Computed values

Formula, Space group, Case, Method, Result
cubic PtAl, P2₁3, "substrate-free layer, 0.73 nm thick, parallel to the (100) plane, 6 atomic layers, both faces Al/Pt-terminated and cut 0.92 Å above the next Al/Pt layer, with 4.2 F atoms/nm² adsorbed in an ordered layer on the top face, 300 K, current along the less conductive in-plane <100> axis, by projection on atomic spheres", r2SCAN, "share of the ballistic conductance (on the adsorbed F) 1.3 %; share of the ballistic conductance (layer 1 from the top, Al/Pt) 17.3 %; share of the ballistic conductance (layer 2 from the top, Al/Pt) 18.8 %; share of the ballistic conductance (layer 3 from the top, Al/Pt) 15.7 %; share of the ballistic conductance (layer 4 from the top, Al/Pt) 14.1 %; share of the ballistic conductance (layer 5 from the top, Al/Pt) 17.9 %"
Pt2Al3, P-3m1, "free-standing 3.11 nm thick (0001) film, 30 atomic layers, both faces Al-terminated and cut 0.97 Å above the next Pt layer, 300 K, current along [11-20], by projection on atomic spheres", r2SCAN, "share of the ballistic conductance (layer 1 from the top, Al) 1.3 %; share of the ballistic conductance (layer 2 from the top, Pt) 6.6 %; share of the ballistic conductance (layer 3 from the top, Al) 1.1 %; share of the ballistic conductance (layer 4 from the top, Pt) 6.2 %; share of the ballistic conductance (layer 5 from the top, Al) 0.8 %; share of the ballistic conductance (layer 6 from the top, Al) 1.0 %"
cubic molybdenum, Im3̄m, "substrate-free layer, 1.18 nm thick, parallel to the (111) plane, 13 atomic layers, with 5.8 N atoms/nm² adsorbed in an ordered layer on the top face, 300 K, current along [10-1], by projection on atomic spheres", r2SCAN, share of the ballistic conductance (on the adsorbed N) 1.3 %; share of the ballistic conductance (layer 1 from the top) 12.0 %; share of the ballistic conductance (layer 2 from the top) 9.4 %; share of the ballistic conductance (layer 3 from the top) 9.0 %; share of the ballistic conductance (layer 4 from the top) 7.5 %; share of the ballistic conductance (layer 5 from the top) 5.4 %
tetragonal Al₃Hf, I4/mmm, "substrate-free layer, 1.41 nm thick, parallel to the (112) plane, D022 structure, 6 atomic layers, 300 K, current along [11-1], by projection on atomic spheres", r2SCAN, "share of the ballistic conductance (layer 1 from the top, Al/Hf) 24.8 %; share of the ballistic conductance (layer 2 from the top, Al/Hf) 12.9 %; share of the ballistic conductance (layer 3 from the top, Al/Hf) 12.3 %"